DFT results

crystal & space group & system & functional & remark & result & experimental value \\
\hline
Li2PdO2 & #71 & (010) face, 7.6 Å thick layer & HSE06@PBE & - & computed direct gap Eg,dir 3.298 eV & - \\
AgYO2 & #194 & neutral Ag-site vacancy, cell size N_atoms = 32 & GGA-PBEsol & - & net spin magnetization integrated over the cell 0.990 μB; maximum local spin moment 0.082 μB & - \\
Al5GaN6 & P31m & (10-10) surface, 4.7 Å film & GGA-PBEsol & - & CBM depth below vacuum 3.5 eV & - \\
MnCoS2 & #166 & (11-20) face, 6.8 Å thick layer & GGA-PBEsol & doubtful & WF 4.7 eV & - \\
Sr2AuC & - & (001)-cut slab, about 10 Å thick, with mercury in place of the outermost gold & r2SCAN+D3(BJ) & - & DOS within ~0.2 eV of EF 1.041 states/eV per atom & - \\
vanadium disilicide (VSi2) & - & (001)-cut slab, about 10 Å thick, with tantalum in place of the outermost vanadium & LDA & - & average nearest-neighbour interatomic distance 2.468 Å; thickness between the outermost atoms 8.558 Å; distance from a substituted site to the nearest host atom in the film 2.498 Å & - \\
Si3GeSn2 & #156 & - & r2SCAN+D3(BJ) & doubtful: the gap is so narrow that the bands may be crossed or inverted & computed VBM–CBM gap 0.1 eV & - \\
InGa5N6 & #156 & neutral Ga-site vacancy (site 5 of 5), cell size N_atoms = 36 & GGA-PBE & - & net spin magnetization integrated over the cell 2.999 μB; maximum local spin moment 0.474 μB & - \\
TiSnS3Se & #156 & Ga substituting for Sn, 1 out of 4 & LDA & - & computed ε(lowest unoccupied) − ε(highest occupied) 0.000 eV & - \\
Mn2NH & #166 & neutral H-site vacancy, 28-atom cell, chemical potentials of the pure elements & GGA-PBE & - & E_form 0.1 eV & - \\
rutile chromium dioxide & - & (001) face, 7.2 Å thick layer & r²SCAN & - & CBM depth below vacuum 6.3 eV & - \\
Ru4Al3Ge & #229 & - & GGA-PBE & - & speed of sound (longitudinal, polycrystalline) 6.437 km/s; polycrystalline shear wave velocity 3.536 km/s; Debye temperature derived from elastic moduli 492.3 K & - \\
W3Mo2 & #12 & (001) face, 10.0 Å thick layer & GGA-PBEsol & - & DOS within ~0.2 eV of EF 0.658 states/eV per atom & - \\
SnGe5Si2 & #156 & P substituting for Si (site 2 of 2), 1 out of 8 & optB86b-vdW & - & DOS within ~0.4 eV of EF 0.149 states/eV per atom & - \\
L10 PdAu & #123 & - & r²SCAN & doubtful & DOS within ~0.4 eV of EF 0.634 states/eV per atom & - \\
rhombohedral bismuth telluride & #166 & ultrathin sheet, number of layers: 1 & PBE+D3(BJ) & - & CBM depth below vacuum 4.3 eV & Bi2Te3 (R-3m): electron affinity 5.2 eV \\
Pb3SiGe2Cl18 & #155 & - & PBE+D3(BJ) & doubtful: the cell and its end members may not have kept one structure & enthalpy of mixing ΔH_mix from the P312 end members PbGeCl6 and PbSiCl6 -0.015 meV/atom & - \\
alpha-cristobalite GeO2 & P41212 & (100) surface, 9.9 Å film & HSE06 & - & computed direct gap Eg,dir 4.972 eV & bulk GeO2 (rutile, P42/mnm): band gap 4.6 eV \\
Rh2SiGe & #26 & (010) face, 6.4 Å thick layer & GGA-PBEsol & - & average nearest-neighbour interatomic distance 2.318 Å; film thickness measured between the outermost atomic centers 5.321 Å; minimum atomic pair distance r_min 2.251 Å & - \\
MgCuAs & #129 & C substituting for As, 1 out of 8 & GGA-PBEsol & - & DOS within ~0.4 eV of EF 0.152 states/eV per atom & - \\
Ti4InAlC2 & #187 & N substituting for C, 1 out of 8 & PET-MAD-S 1.6 (machine-learned potential) & - & substitutional energy -2.0 eV & - \\
PbZnS2 & P63mc & - & PBEsol0 & - & computed widest gap in the density of states around EF 2.075 eV; computed ε(lowest unoccupied) − ε(highest occupied) 2.075 eV & - \\
magnesium (Mg) & #166 & neutral Mg vacancy (site 2 of 2), cell size N_atoms = 27 & LAK & - & DOS within ~0.4 eV of EF 0.403 states/eV per atom & - \\
KNaH2 & - & (110)-cut slab, slab thickness ca. 10 Å, Miller indices {100} in the underlying cubic lattice, Tl substitution at the outermost K positions & LDA & - & thickness between the outermost atoms 7.707 Å; distance from a substituted site to the nearest host atom in the film 2.259 Å & - \\
Tc3Ni & #221 & - & GGA-PBEsol & - & K0 312 GPa & - \\
Fe2PCl & P4mm & - & LDA & doubtful & atomic volume 15 Å3/atom & - \\
Al5P3As2 & #160 & (11-20) face, 7.9 Å thick layer & rSCAN & doubtful: it includes the strain energy of another functional's geometry & surface formation energy 0.9 J m⁻² & - \\
HfZrTiSiO8 & #3 & - & r²SCAN & doubtful: it includes the strain energy of another functional's geometry & E_form -3.4 eV per atom & - \\
CaMgS2 & R-3m & (10-10) surface, 5.6 Å film & MACE-MPA-0 (machine-learned potential) & - & surface formation energy 0.8 J m⁻² & - \\
Al4P3As & #6 & neutral P self-interstitial, cell size N_atoms = 32 & GGA-PBEsol & doubtful & net spin magnetization integrated over the cell 0.333 μB; maximum local spin moment 0.040 μB & - \\
nickel arsenide (NiAs) & - & (11-20)-cut slab, about 7 Å thick, with chromium in place of the outermost nickel & PW91 & - & DOS within ~0.2 eV of EF 0.976 states/eV per atom; spin polarization P close to the Fermi level -15.03 %; maximum local spin moment 2.857 μB & - \\
Ga3AlAs4 & Cm & (010) surface, 9.9 Å film & PBEsol+D3(BJ) & doubtful: it includes the strain energy of another functional's geometry & surface formation energy 0.9 J m⁻² & - \\